harmonic transition-state theory on r²SCAN+rVV10//rev-vdW-DF2 run on HCOOH* dissociation into HCO* and OH* on Mo(111) (remark: the same calculation in rev-vdW-DF2 missed its lab check on barriers) finished: log10 kf(200 °C) in s⁻¹ = 12.1, log10 kf(300 °C) in s⁻¹ = 12.3, log10 kf(400 °C) in s⁻¹ = 12.4, 300 °C reverse rate constant per site at unit coverages, log10(k/s⁻¹) = 3.7, log10 of the probability of reaction per surface impingement from the gas at 300 °C = 0.0
optB88-vdW//rev-vdW-DF2 run on carbon-depositing step CH₃C* → CH₃* + C* on aluminum-terminated RuAl(100) (remark: not checked against measurements) finished: reaction energy E_rxn, non-interacting separate adsorbates = -0.18 eV
RPBE//r²SCAN+rVV10 run on fully dehydroxylated, siloxane-bridged α-quartz SiO₂(0001) following uptake of 2.8 HF/nm² on the clean surface, 1.44 nm² slab cell (remark: a rebuilt layer, which a real surface needn't reach) finished: surface-modification-induced change in vacuum level relative to the electrostatic potential at the slab center = 0.12 eV
HSE06 on r²SCAN geometries run on non-crystalline In-Ga oxide of metal composition In:Ga = 1:1, O atom (bonded to 1 In and 2 Ga; 2.67 Å from the defect) at interstitial H (charge -1; as H on metal; nearest metals Ga at 1.6 Å, In at 1.9 Å, Ga at 2.7 Å, In at 2.9 Å and Ga at 3.0 Å) (remark: such values missed their lab check; a learned potential made the glass; usually not the lowest form at this charge) finished: oxygen-17 quadrupolar coupling C_Q = 4.71 MHz
RPBE//rev-vdW-DF2 run on CCHCHCO* dissociation into CHCHC* and CO* on Rh(211) (remark: not checked against measurements) finished: reaction energy E_rxn, non-interacting separate adsorbates = -1.38 eV
HSE06 hybrid DFT run on substitutional Cl on the Se site in a freestanding puckered SnSe monolayer (remark: the same atoms are lower as another defect; such values missed their lab check) finished: (+1/-1) defect level above the top of the valence band = 1.20 eV, (+1/-1) defect level below the bottom of the conduction band = 0.40 eV, charge-state transition energy E(+1/-1) on the absolute vacuum scale = -3.57 eV
transition-state theory on r²SCAN+rVV10 run on w-CoO(0001) with a bridging OH density of 5.7 × 10¹⁴ cm⁻² (Co native oxide model), H2 adsorbed on a full inhibitor layer of aniline (bound by aniline + OH* → C6H6N* + H2O; 3.6 per nm²), cell footprint 1.40 nm², gas pressure set to 10 Pa (remark: this method missed its lab check on layers' densities and losses; includes a rearrangement of the surface; the reference surface relaxed to a lower form) finished: log10(θ) at adsorption-desorption equilibrium for the intact molecule, 250 °C, reactions ignored = -8.4
DFT (PBEsol) run on interstitial hydrogen in a monoclinic ZrO₂(010) stack between TiN(001) electrodes, enriched by 5.5 O per nm², at a depth of 3.3 Å into the electrode from interface 1, 9.2×10¹³ cm⁻² (remark: one site in one model; only metastable here; not checked against measurements) finished: defect formation energy, EF set by the metal electrode, μ from the total energy of the H₂ molecule = 1.94 eV
rev-vdW-DF2 run on one Sn atom on free-standing monolayer 1H-NbS2 with two S vacancies, one in each face and as close as they can be, where it lands (remark: the same calculation in r2SCAN+rVV10 missed its lab check) finished: atom-to-midplane distance of the sheet = 2.70 Å
r²SCAN ΔSCF on r²SCAN+rVV10 geometries run on hydroxylated wurtzite ZnO(0001), with 5.6 bridging OH per nm², surface O atom (bonded to 2 H and Zn; donating an H bond to Cl, donating an H bond to O; 0.7 Å above the adsorbate-free surface's top heavy atom) beside reacted SiCl4 (split into Cl3Si (on O) and Cl (on Zn)), coverage 0.92 per nm² (remark: its lab check passed, but had no case like this; the slab has an unscreened polarization field; other products may be lower) finished: final-state (screening) contribution to the O 1s binding energy shift from the substrate line = 1.84 eV
HSE06 on r²SCAN+rVV10 geometries run on layered hexagonal (held flat) GaN with Er on 50% of the cation sites, stress-free, one quasi-random Ga24Er24N48 cell (remark: not checked against measurements; 4f levels left out) finished: E_VBM − E_VBM(wurtzite), aligned at the anions = 0.69 eV, E_CBM − E_CBM(wurtzite), aligned at the anions = -0.13 eV
HSE06 on r²SCAN geometries run on Si (Fd3̄m), Si-site As impurity at the 30-degree Shockley partial dislocation, Burgers vector 1/6⟨112⟩, line along ⟨110⟩, glide plane (111), core structure: glide set, with its core atoms paired along the line, one defect per 15.4 Å of line (remark: the same calculation in r2SCAN missed its lab check) finished: Eb to the dislocation (Eb > 0 attractive), EF − E_VBM = 0.16 eV = 0.12 eV, Eb to the dislocation (Eb > 0 attractive), EF − E_VBM = 1.11 eV = 0.12 eV